DFT results

Formula  Space group  Method  Result
CuInPCl  I212121, no. 24  GGA-PBEsol  computed VBM–CBM gap 0.33 eV
Cu2O  Pn-3m, no. 224  PET-OMat-S (machine-learned potential)  lowest optical phonon frequency at Γ (imaginary shown as negative) 42.63 1/cm